Calculated properties

DFT-r2SCAN predicts that a Zn atom (bonded to 3 O; to 4 O without the defect; 1.97 Å from the defect) at an O vacancy with one H 2.3 Å away (charge -1; as H on metal; the missing O was bonded to 1 In and 3 Zn; the metals nearest to the vacant site are In at 1.9 Å, Zn at 2.0 Å, Zn at 2.2 Å, Zn at 2.2 Å and In at 3.0 Å) in non-crystalline In-Zn oxide of metal composition In:Zn = 1:1 (remark: such values missed their lab check; a learned potential made the glass; it may ionize in a larger cell; metals trap two of the electrons, and in HSE06 such forms are almost never as stable as charge +1) has a zinc-67 quadrupolar coupling C_Q of -13.2 MHz and a quadrupolar asymmetry of 0.82. DFT-r2SCAN gives TaAl3 in I4/mmm (D022 structure) a Bader charge of Al on the site beside 4 Ta and 8 Al of 0.56 e, a Bader charge of Al at the site neighbouring 8 Al and 4 Ta of 0.44 e and a Bader atomic charge on Ta, site with 12 Al neighbours of -1.44 e. r2SCAN+rVV10 predicts that the reaction H2(g) + Cl* → H* + HCl(g) (exchange with a surface group; the two bonds swap partners) at a surface Si atom on otherwise H-covered 3C-SiC(001)-2×1 (a neighbouring Si bears H, 1.52 nm² cell) has a TS distance between the H and Si atoms that become bonded of 1.76 Å, a TS distance between the H and Cl atoms that become bonded of 1.84 Å, a d(H–H) at the TS (bond cleaved) of 0.84 Å, a TS bond length of the Si–Cl bond that is cleaved of 2.63 Å and a lower bound on the imaginary frequency of the transition state of 478 cm^-1. LAK on r2SCAN geometries predicts that an O atom (bonded to 1 In, 1 Ga and 2 Zn; 3.89 Å from the defect) at interstitial H (charge +1; as a hydroxyl; nearest metals Zn at 2.5 Å, Zn at 2.5 Å, In at 2.6 Å, In at 2.7 Å and In at 2.8 Å) in non-crystalline In–Ga–Zn oxide with [In]:[Ga]:[Zn] = 1:3:2 (remark: such values missed their lab check; a learned potential made the glass) has a C_Q(¹⁷O) of 4.04 MHz. rev-vdW-DF2 predicts that the band of the rock of SH2 bonded to Zn (mixed with the wag of SH2 bonded to Zn; the higher in wavenumber of 2 such; one mode per cell) at the reacting site before the step S-H* + HfCl4 → S-HfCl3* + HCl on zinc-blende ZnS(110), with one H2S for each top Zn, a third of them split into SH and H (1.2 nm² cell) (remark: not checked against measurements) has an IR intensity per cell from the dynamic dipole normal to the surface of 0.0 km/mol. DFT-r2SCAN gives an In atom (bonded to 5 O; 3.75 Å from the defect) at an O vacancy (charge 0; the missing O was bonded to 3 In; nearest metals In at 2.1 Å, In at 2.2 Å, In at 2.8 Å, In at 3.6 Å and In at 3.6 Å) in amorphous In-Ga-Zn oxide (In:Ga:Zn = 10:1:1) (remark: such values missed their lab check, which had only other elements; a learned potential made the glass; it may ionize in a larger cell; includes a lasting rearrangement of the glass) a ¹¹⁵In NQCC (C_Q) of -167 MHz and a quadrupolar asymmetry of 0.60. PBEsol ΔSCF on HSE06 geometries predicts that a Si atom (bonded to 1 O at 1.74 Å and 2 Si at 2.42 to 2.43 Å; 0.0 Å from the defect's centre; 0.1 Å into the Si from the interface) at a Si dangling bond (backed by two Si and one O) (charge -1; 0.1 Å into the Si from the interface) in a stack of HfO2 film on the Si(001) substrate (remark: atoms' shifts narrowly missed their lab check; one small model of the interface; the frozen core made Si's shifts 12% too large in test molecules) has a Si 2p binding energy shift with respect to the same atom without the defect of -1.23 eV, an initial-state Si 2p binding energy shift relative to the same atom in the defect-free structure of -0.91 eV and a final-state relaxation contribution to the Si 2p BE shift vs. the same atom with no defect of -0.32 eV. r2SCAN+rVV10//rev-vdW-DF2 predicts that the reaction MoCp(CO)2(NO)* + H* → Mo(CO)2(NO)* + CpH* on Mo(321) precovered with 10.8 H per nm² (slab cell with a surface area of 1.67 nm²) (remark: the same calculation in rev-vdW-DF2 missed its lab check on clean surfaces' barriers; the layer rearranges into a higher form than its reference, and a lower one may exist; only an estimate, as no saddle converged; the clean surface's cell may differ in width; the clean surface's value is doubtful; further bonds break past the saddle) has a ΔETS relative to the clean surface (gas-phase reference for both) of 3.63 eV. ωB97M-V/SMD//B3LYP-D4 gives Ti–N bond breaking by HF2⁻(aq) in the TiF3-NHTi(OH)3 cluster model of an oxidized Ti nitride surface (3 additional explicit water molecules, 1 M etchant, alternative to the lowest pathway found, incoming group binds to the metal first) (remark: this method missed its lab check; rough, as a constrained structure stands in for a saddle; the metal has fewer neighbors than in many solids, so may react far more easily than its film; the metal may hold too few waters; ωB97M-V's barriers on metals are below measured ones; forms with a further bridge, which can be much lower, were left out) a maximum Gibbs energy rise from the reactants or any minimum to a later transition state at 25 °C of 52.6 kJ/mol. ωB97M-V/C-PCM//B3LYP-D4 gives the acetic acid-aided breaking of the Si-N bond in Si(NH2)3-N(SiH3)2, a cluster representing silicon nitride, by water in aqueous solution (3 additional explicit water molecules, 1 M etchant, associative pathway, not the lowest path found) (remark: this method missed its lab check; ωB97M-V's Si-N barriers are far below those from measured etch rates) a maximum Gibbs energy rise from the reactants or any minimum to a later transition state at 25 °C of 59.2 kJ/mol. r2SCAN on HSE06 geometries predicts that a nearest-neighbor F_O–Sc_Hf pair in ferroelectric orthorhombic hafnia (charge +1, spin 1/2, on the O site with 3 Hf at a mean 2.10 Å, about C1 symmetry, nucleus: O with 3 Hf at 2.03 to 2.23 Å, 2.56 Å from the atom with the most spin) (remark: a lower, rearranged state exists; the electron may be partly the host's own; in a test radical the isotropic part was over 25% off the all-electron value) has a ¹⁷O isotropic hyperfine coupling constant of -21.3 MHz and a ¹⁷O anisotropic hfi parameter (A∥ − a)/2 of -21.3 MHz. r2SCAN molecular dynamics predicts that the recoil ejection of F from the surface of fluorinated monoclinic ZrO2(-111) surface with 18.0 F atoms per nm² (1.33 nm² slab at 0 K, F launched at 8.146 eV along the outward normal from 0.86 Å below the top atom, 2 bonds to substrate Zr, single run) has an E⊥(F) at t = 65.6 fs of 1.27 eV. optB86b-vdW on r2SCAN geometries predicts that vacancy-assisted lanthanum migration in zirconium disilicide (ZrSi2) in Cmcm (on Si's site, paired with a Si vacancy, axes c < a < b, rich limits from the pure elements or spontaneous vacancy formation, competing phases ignored) (remark: the same calculation in r2SCAN missed its lab check; diffusion in real samples may be far faster) has a Q with thermal equilibrium vacancies (Zr-rich limit) of -0.37 eV and a Q with thermal equilibrium vacancies (Si-rich limit) of 0.64 eV. LAK on r2SCAN geometries gives an H atom (neighbours Ga at 1.56 Å (which has 3 O); nearest O at 2.53 and 2.67 Å) at an O vacancy with one H 2.7 Å away (charge -1; as H on metal; the missing O was bonded to 1 Ga and 2 Zn; the metals nearest to the vacant site are Ga at 1.4 Å, Zn at 1.8 Å, Ga at 2.9 Å, Zn at 3.4 Å and Ga at 3.7 Å) in amorphous InGaZnO4 with a low mass density of 5.53 g cm⁻³ (remark: such values missed their lab check, which had only other elements; a learned potential made the glass; metals trap two of the electrons, and in HSE06 such forms are almost never as stable as charge +1) a NQCC C_Q for ²H of 0.077 MHz and a quadrupolar asymmetry of 0.14. ωB97M(2) with measured sublimation enthalpies and rev-vdW-DF2's formation energy of the solid predicts that the reaction 5 MoO2Cl2(g) + 18 SiH3N(CH3)2(g) → Mo5Si3(s) + 18 HN(CH3)2(g) + 5 SiCl2(g) + 10 SiO(g) + 18 H2(g) (remark: the same calculation in ωB97M-V missed its lab check) has a heat of reaction at 298 K (ΔH) of 13.62 eV. a mean-field microkinetic model on optB88-vdW//rev-vdW-DF2 (worse than guessing on published processes) gives thermal ALD of Al3Sc on Al/Sc-terminated Al3Sc(111) from Sc(N(CH3)2)3, then AlH3(N(CH3)3) (doses: 10 Pa for 2 s then 100 Pa for 10 s, with 5 s purges) (remark: this model missed its lab check; growth from the precursor alone may be false; the model has no sink for the precursor's carbon, so any that stays limits growth; saturation is unsure, as dense layers rebuild the surface; the cycles deposit an excess of the co-reactant's metal, with solid AlN favoured; the co-reactant alone keeps depositing its own metal; not yet steady) a net GPC (Al, 400 °C) of 8800 atoms/nm² and a net GPC (Sc, 400 °C) of 0.00 atoms/nm². DFT-r2SCAN predicts that a nearest-neighbor Ag_Zn–Na_Zn pair in wurtzite zinc(II) oxide in P63mc (ground-state configuration in each charge state) (remark: a doubtful electronic state; not checked against measurements) has an acceptor level (0/1-) above Ev of 0.23 eV, a d(ET − EV)/dp, 0/-1 level of -1 meV/GPa and a d[EC − ε(0/-1)]/dP of 12 meV/GPa. DFT-r2SCAN gives a Zn atom (bonded to 4 O at 1.91 to 2.11 Å) in amorphous Ga-Zn oxide (Ga:Zn = 1:5) (defect-free, quenched sample 7) (remark: such values missed their lab check; a learned potential made the glass) a zinc-67 quadrupolar coupling C_Q of 39.1 MHz and a quadrupolar asymmetry of 0.44. PBEsol ΔSCF on HSE06 geometries predicts that an N atom (bonded to 3 Si at 1.73 to 1.74 Å; 2.8 Å from the defect's centre; 3.7 Å into the amorphous Si3N4 from the other interface) at an N vacancy (charge 0; spin moment 1 μB; 4.3 Å into the amorphous Si3N4 from the interface) in a stack of Si3N4 on Si(001) (remark: atoms' shifts narrowly missed their lab check; one small model of the interface; the mean of any spin-split line) has a N 1s binding energy shift with respect to the same atom without the defect of -0.02 eV. DD-RSH-CAM gives Cu_i in ordered Mg0.5Zn0.5O in Pmc21 (alloy with an ordered atomic arrangement) a dNN(Cu–O) at q = +3 of 1.96 Å, a dNN(Cu–O) at q = +2 of 1.99 Å and a dNN(Cu–O) at q = +1 of 1.81 Å. RPBE ΔSCF on r2SCAN+rVV10 geometries predicts that a surface Co atom (bonded to H and 9 Co; 0.1 Å above the adsorbate-free surface's top heavy atom) beside intact adsorbed SiH(NMe2)3 on clean Co(0001) (surface coverage 1.19 nm⁻²) (remark: its lab check passed, but had no case like this; at best metastable, as a reacted form is lower; about the mean of a spin-split line) has a Co 2p3/2 binding energy shift relative to the substrate peak of -0.13 eV. DD-PBE0 on r2SCAN+rVV10 geometries gives anatase TiO2 with 1 Lu for Ti and 1 Ta for Ti in 16 formula units (lowest arrangement found, stress-free, space group Pm) (remark: not checked against measurements; 4f levels left out) a calculated energy gap of 3.58 eV. rev-vdW-DF2 gives solid Al2(C6H14NO)2(Me)4 (C6H14NO has SMILES CC(C)N([O-])C(C)C) (molecular crystal, SG P-1, 1 f.u./primitive cell) a mean Al-O bond length of 1.885 Å, a mean Al-C bond length of 1.972 Å, an intermolecular d_min(H···H) of 2.22 Å, a shortest intermolecular C···H distance of 2.92 Å and an intermolecular d_min(C···C) of 3.49 Å. HSE06-D3(BJ)//r2SCAN+rVV10 with a CCSD(T) cluster correction gives the etch step (*Ge)SiH3 + HCl(g) → *GeH + SiH3Cl(g) (HCl breaking the last Si-Ge back bond) on (111)-oriented germanium in which every top surface atom carries one H atom (A_cell = 1.25 nm²) (remark: r2SCAN+rVV10 missed its lab check on barriers) an Ea (from the adsorbed state) of 1.66 eV, a transition-state energy relative to the separated reactants of 1.48 eV, a reverse activation barrier with respect to the adsorbed final state of 2.13 eV and an overall energy barrier (largest increase from any state to a subsequent one, including desorption) of 1.66 eV.